Compound; Symmetry; experimental value; Theory; Result
RbBa4Sb3O; I4/mcm; -; r2SCAN+rVV10 shifted to the HSE06 gap; "n(0) 2.66; electronic contribution to the dielectric constant 7.10; refractive index n (λ = 589 nm) 3.27; long-wavelength birefringence 0.084; birefringence (λ = 589 nm) 0.137; direct absorption edge (α = 1 μm⁻¹) 2.02 eV"
C20H26CuN4O8; P-1; -; r2SCAN+rVV10 shifted to the HSE06 gap; "n(0) 1.75; electronic contribution to the dielectric constant 3.05; refractive index n (λ = 589 nm) 1.79; long-wavelength birefringence 0.469; birefringence (λ = 589 nm) 0.539; reciprocal dispersive power 21"
tetragonal CoO4Pa; P4/nbm; -; r2SCAN+U shifted to the HSE06 gap; "n(0) 2.39; electronic contribution to the dielectric constant 5.73; refractive index n (λ = 589 nm) 2.54; long-wavelength birefringence 0.006; birefringence (λ = 589 nm) 0.002; reciprocal dispersive power 11"
Sm3MgAlS7; P63; -; r2SCAN shifted to the HSE06 gap; "n(0) 2.44; electronic contribution to the dielectric constant 5.96; refractive index n (λ = 589 nm) 2.56; long-wavelength birefringence 0.013; birefringence (λ = 589 nm) 0.013; reciprocal dispersive power 16"
tetragonal Br4CuGa; P-42c; -; r2SCAN+rVV10 shifted to the HSE06 gap; "n(0) 1.95; electronic contribution to the dielectric constant 3.79; refractive index n (λ = 589 nm) 2.00; long-wavelength birefringence 0.025; birefringence (λ = 589 nm) 0.036; reciprocal dispersive power 21"
monoclinic C2H6O2N4; P2_1/c; -; r2SCAN+rVV10 shifted to the HSE06 gap; "n(0) 1.74; electronic contribution to the dielectric constant 3.03; refractive index n (λ = 589 nm) 1.78; long-wavelength birefringence 0.336; birefringence (λ = 589 nm) 0.377; reciprocal dispersive power 24"
fresnoite-type Na2O8P2V; -; -; r2SCAN+U shifted to the HSE06 gap; "n(0) 1.62; electronic contribution to the dielectric constant 2.62; refractive index n (λ = 589 nm) 1.64; long-wavelength birefringence 0.106; birefringence (λ = 589 nm) 0.112; reciprocal dispersive power 56"
cubic Na3Se4V; P-43m; -; r2SCAN+rVV10 shifted to the HSE06 gap; "n(0) 1.85; electronic contribution to the dielectric constant 3.43; refractive index n (λ = 589 nm) 2.05; direct absorption edge (α = 1 μm⁻¹) 2.78 eV; theoretical absorption onset energy minus bandgap 0.19 eV; direct absorption edge (α = 10 μm⁻¹) 2.81 eV"
PbZn2F6; P-31m; -; r2SCAN shifted to the HSE06 gap; "n(0) 1.61; electronic contribution to the dielectric constant 2.60; refractive index n (λ = 589 nm) 1.63; long-wavelength birefringence 0.005; birefringence (λ = 589 nm) 0.006; reciprocal dispersive power 45"
higher manganese silicide Mn4Si7; -; -; r2SCAN shifted to the HSE06 gap; "n(0) 4.75; electronic contribution to the dielectric constant 22.6; refractive index n (λ = 589 nm) 4.45; long-wavelength birefringence 0.515; birefringence (λ = 589 nm) 1.433; direct absorption edge (α = 1 μm⁻¹) 1.38 eV"
monoclinic EuO6PaSr2; C2/m; -; r2SCAN shifted to the HSE06 gap; "n(0) 1.87; electronic contribution to the dielectric constant 3.51; refractive index n (λ = 589 nm) 1.91; long-wavelength birefringence 0.046; birefringence (λ = 589 nm) 0.055; reciprocal dispersive power 34"
monoclinic Cu2MnSe2SnTe2; C2; -; r2SCAN+rVV10 shifted to the HSE06 gap; "n(0) 3.31; electronic contribution to the dielectric constant 10.9; refractive index n (λ = 589 nm) 3.23; long-wavelength birefringence 0.294; birefringence (λ = 589 nm) 0.450; direct absorption edge (α = 1 μm⁻¹) 0.83 eV"
langbeinite-type Be3F12K2Zn2; -; -; r2SCAN shifted to the HSE06 gap; "n(0) 1.38; electronic contribution to the dielectric constant 1.91; refractive index n (λ = 589 nm) 1.39; reciprocal dispersive power 120; direct absorption edge (α = 1 μm⁻¹) 9.09 eV; theoretical absorption onset energy minus bandgap 0.85 eV"
tetragonal Cu3LaO6Sr2; P4/mmm; -; r2SCAN shifted to the HSE06 gap; "n(0) 2.20; electronic contribution to the dielectric constant 4.84; refractive index n (λ = 589 nm) 2.34; long-wavelength birefringence 0.286; birefringence (λ = 589 nm) 0.396; direct absorption edge (α = 1 μm⁻¹) 2.91 eV"
C14H10Li2O6; P21/c; -; r2SCAN+rVV10 shifted to the HSE06 gap; "n(0) 1.99; electronic contribution to the dielectric constant 3.96; refractive index n (λ = 589 nm) 2.35; long-wavelength birefringence 0.189; birefringence (λ = 589 nm) 0.526; direct absorption edge (α = 1 μm⁻¹) 1.90 eV"
tetragonal AsCuGa2Te2; I-4m2; -; r2SCAN+rVV10 shifted to the HSE06 gap; "n(0) 3.29; electronic contribution to the dielectric constant 10.8; refractive index n (λ = 589 nm) 3.80; long-wavelength birefringence 0.119; birefringence (λ = 589 nm) 0.553; direct absorption edge (α = 1 μm⁻¹) 1.00 eV"
trigonal F6NiPdZn; P-31c; -; r2SCAN+U shifted to the HSE06 gap; "n(0) 1.63; electronic contribution to the dielectric constant 2.64; refractive index n (λ = 589 nm) 1.65; long-wavelength birefringence 0.015; birefringence (λ = 589 nm) 0.015; reciprocal dispersive power 36"
CsCeMnO3; Cmcm; -; r2SCAN+U shifted to the HSE06 gap; "n(0) 1.86; electronic contribution to the dielectric constant 3.45; refractive index n (λ = 589 nm) 1.90; long-wavelength birefringence 0.113; birefringence (λ = 589 nm) 0.127; direct absorption edge (α = 1 μm⁻¹) 3.00 eV"
KBaRhF6; F-43m; -; r2SCAN shifted to the HSE06 gap; "n(0) 1.60; electronic contribution to the dielectric constant 2.55; refractive index n (λ = 589 nm) 1.61; reciprocal dispersive power 64; direct absorption edge (α = 1 μm⁻¹) 4.93 eV; theoretical absorption onset energy minus bandgap 0.29 eV"
monoclinic ordered Ba1.75Sr1.25WN4; P2_1; -; r2SCAN shifted to the HSE06 gap; "n(0) 2.26; electronic contribution to the dielectric constant 5.13; refractive index n (λ = 589 nm) 2.37; long-wavelength birefringence 0.034; birefringence (λ = 589 nm) 0.040; reciprocal dispersive power 15"
SrAu2(SO4)4; Fddd; -; r2SCAN shifted to the HSE06 gap; "n(0) 1.76; electronic contribution to the dielectric constant 3.11; refractive index n (λ = 589 nm) 1.83; long-wavelength birefringence 0.256; birefringence (λ = 589 nm) 0.319; reciprocal dispersive power 15"
Na2CoTiF8; Cmmm; -; r2SCAN+U shifted to the HSE06 gap; "n(0) 1.50; electronic contribution to the dielectric constant 2.26; refractive index n (λ = 589 nm) 1.52; long-wavelength birefringence 0.062; birefringence (λ = 589 nm) 0.074; reciprocal dispersive power 36"
monoclinic C10H10Cl2N2O8; P2_1/c; -; r2SCAN+rVV10 shifted to the HSE06 gap; "n(0) 1.74; electronic contribution to the dielectric constant 3.03; refractive index n (λ = 589 nm) 1.78; long-wavelength birefringence 0.335; birefringence (λ = 589 nm) 0.384; reciprocal dispersive power 23"
monoclinic AgCl5Pb2; C2/c; -; r2SCAN+rVV10 shifted to the HSE06 gap; "n(0) 2.13; electronic contribution to the dielectric constant 4.55; refractive index n (λ = 589 nm) 2.21; long-wavelength birefringence 0.054; birefringence (λ = 589 nm) 0.064; reciprocal dispersive power 22"
orthorhombic As2PdSr3; Pnma; -; r2SCAN+rVV10 shifted to the HSE06 gap; "n(0) 3.31; electronic contribution to the dielectric constant 10.9; refractive index n (λ = 589 nm) 3.59; long-wavelength birefringence 0.321; birefringence (λ = 589 nm) 0.291; direct absorption edge (α = 1 μm⁻¹) 0.60 eV"
triclinic C17H11NdO11; P-1; -; r2SCAN+rVV10 shifted to the HSE06 gap; "n(0) 1.80; electronic contribution to the dielectric constant 3.23; refractive index n (λ = 589 nm) 1.85; long-wavelength birefringence 0.355; birefringence (λ = 589 nm) 0.399; reciprocal dispersive power 21"
cubic FNSi2Sr6; Fm-3m; -; r2SCAN+rVV10 shifted to the HSE06 gap; "n(0) 3.91; electronic contribution to the dielectric constant 15.3; refractive index n (λ = 589 nm) 3.26; direct absorption edge (α = 1 μm⁻¹) 0.39 eV; theoretical absorption onset energy minus bandgap 0.00 eV; direct absorption edge (α = 10 μm⁻¹) 1.09 eV"
orthorhombic F3In; Pnma; F3In (R-3c): refractive index 1.453 (at 589 nm, only one index listed); r2SCAN shifted to the HSE06 gap; "n(0) 1.45; electronic contribution to the dielectric constant 2.10; refractive index n (λ = 589 nm) 1.46; long-wavelength birefringence 0.001; birefringence (λ = 589 nm) 0.001; reciprocal dispersive power 72"
triclinic Cr2Na2O7; P-1; -; r2SCAN shifted to the HSE06 gap; "n(0) 1.96; electronic contribution to the dielectric constant 3.83; refractive index n (λ = 589 nm) 2.03; long-wavelength birefringence 0.123; birefringence (λ = 589 nm) 0.131; reciprocal dispersive power 17"
monoclinic Cs2S14Sn; P2_1/c; -; r2SCAN+rVV10 shifted to the HSE06 gap; "n(0) 2.26; electronic contribution to the dielectric constant 5.10; refractive index n (λ = 589 nm) 2.43; long-wavelength birefringence 0.049; birefringence (λ = 589 nm) 0.075; direct absorption edge (α = 1 μm⁻¹) 2.50 eV"
P4N4F8; P21/c; refractive index 1.46 (at 589 nm, greatest principal value); r2SCAN+rVV10 shifted to the HSE06 gap; "n(0) 1.53; electronic contribution to the dielectric constant 2.33; refractive index n (λ = 589 nm) 1.54; long-wavelength birefringence 0.093; birefringence (λ = 589 nm) 0.098; reciprocal dispersive power 72"
NiScIO6; P-31c; -; r2SCAN shifted to the HSE06 gap; "n(0) 2.01; electronic contribution to the dielectric constant 4.02; refractive index n (λ = 589 nm) 2.05; long-wavelength birefringence 0.093; birefringence (λ = 589 nm) 0.095; reciprocal dispersive power 32"